First-principles data

Ni<sub>2</sub>HoB<sub>2</sub>C in I4/mmm by r²SCAN => nearest neighbours (B–C) 1.49 Å, nearest neighbours (Ni–B) 2.07 Å, nearest neighbours (Ho–C) 2.47 Å
Cs2PuBr4F2 in C2/m by r2SCAN+rVV10 => energy above hull 63 meV/atom, cohesive energy 3.89 eV/atom, density 4.97 g/cm³, formation energy with spin-orbit coupling -2.462 eV/atom
Tl<sub>3</sub>SeF in P2<sub>1</sub>/m by r2SCAN+rVV10 shifted to the HSE06 gap => theoretical onset above band gap 1.01 eV, onset of direct absorption at 10 per μm 1.84 eV, direct absorption at 589 nm 15 per μm, efficiency of an ideal solar cell 0.5 μm thick by direct absorption 5.2 %
TmPm<sub>2</sub>Cs<sub>3</sub>Te<sub>6</sub> in C2/m by r2SCAN+rVV10 => electron density of states mass 1.2 m_e, effective density of conduction states at 300 K 3.4e+19 per cm³, distance to the next conduction band 0.27 eV, hole mass 0.54 m_e, hole density of states mass 1.1 m_e, effective density of valence states at 300 K 2.8e+19 per cm³
HfNiRuZn in Pmmm by r²SCAN => absorption of a small sphere in water (400 to 700 nm) 12 μm²/μm³, absorption of a small sphere in water (700 to 1350 nm) 3.5 μm²/μm³
Al<sub>2</sub>Ir<sub>2</sub>Ni<sub>2</sub>MnTi in P-4m2 by r²SCAN => colour CIELAB (L*) 79, colour CIELAB (a*) 0.00, colour CIELAB (b*) 5, colour CIELAB (C*) 5
AcNO<sub>5</sub>H<sub>2</sub> in P2<sub>1</sub> by r2SCAN+rVV10 => mean Bader basin volume (Ac) 21.0 Å³, mean Bader basin volume (N) 5.3 Å³, mean Bader basin volume (H) 2.1 Å³, mean Bader basin volume (O) 14.1 Å³
BaCu4Al2 in I4/mcm by r²SCAN => quadrupole coupling size (Cu) 14.3 MHz, highest NQR line (Cu) 7.28 MHz, field gradient Vzz (Al) -2.06 ×10²¹ V/m², field gradient's asymmetry (Al) 0.14, quadrupole coupling size (Al) 7.29 MHz, highest NQR line (Al) 2.18 MHz
Fe<sub>2</sub>ZnF<sub>6</sub> in P4<sub>2</sub>/mnm by r2SCAN+U => electron density of states mass 0.50 m_e, effective density of conduction states at 300 K 8.9e+18 per cm³, distance to the next conduction band of its spin 0.99 eV, hole mass 19 m_e, hole density of states mass 14 m_e, effective density of valence states at 300 K 1.3e+21 per cm³
Zr2NiPtCu2In2 in P-4m2 by r²SCAN => unscreened plasma energy of free electrons 3.21 eV, lowest plasmon 13.81 eV, sunlight absorbed by an opaque piece 49 %, daylight through a 10 nm film 30 %, width of hyperbolic range 0.00 eV, mean interband ε2 from 800 to 2500 nm 27
UCsO<sub>3</sub>Br in P2<sub>1</sub>/m by r2SCAN+rVV10 => mean Bader basin volume (Cs) 35.8 Å³, mean Bader basin volume (U) 15.3 Å³, mean Bader basin volume (O) 16.2 Å³, mean Bader basin volume (Br) 38.9 Å³
ScPd3Ga2 in P63/mmc by r²SCAN => interband ε2 (3 eV) 14, interband ε2 (5 eV) 6.1